Simulation summary

1. (2×1)-reconstructed Ge(100) surface with one Ge–OH and one Ge–H per dimer, all Ge–OH on the same side of the row, surface O atom (bonded to H and Ge, and to Al of the adsorbate; 0.1 Å below the adsorbate-free surface's top heavy atom) beside the adsorbed product of the step O-H* + AlMe2(OiPr) → O-AlMe(OiPr)* + CH4, coverage 0.78 per nm²: r2SCAN+rVV10 (remark: the product may have lower forms) length of the O–H bond 0.96 angstrom, length of the O–Ge bond 1.91 angstrom, bond length between surface O and adsorbate Al 1.93 angstrom
2. hydroxylated m-HfO2(001) at a bridging OH coverage of 7.6 nm⁻², surface O atom (bonded to H and 2 Hf, and to Al of the adsorbate; 0.1 Å above the adsorbate-free surface's top heavy atom) beside the adsorbed product of the step O-H* + AlMe2Cl → O-AlMeCl* + CH4, coverage 0.95 per nm²: r2SCAN+rVV10 (remark: the product may have lower forms) length of the O–H bond 0.96 angstrom, minimum bond distance r_min(O–Hf) 2.17 angstrom, maximum O–Hf bond length 2.31 angstrom, bond length between surface O and adsorbate Al 1.98 angstrom
3. amorphous Al2O3 surface with OH at an areal density of 7.2 nm⁻², surface O atom (bonded to H and Al, and to Mo of the adsorbate; 0.6 Å below the adsorbate-free surface's top heavy atom) beside reacted Mo(NtBu)2(NMe2)2 (turned into C12H31MoN4 (with H from the slab, on O)), coverage 0.45 per nm²: r2SCAN+rVV10 (remark: one small patch, and a learned potential made the glass; the surface is metastable, as it has a lower form; other products may be lower) length of the O–H bond 0.96 angstrom, length of the O–Al bond 1.89 angstrom, bond length between surface O and adsorbate Mo 2.16 angstrom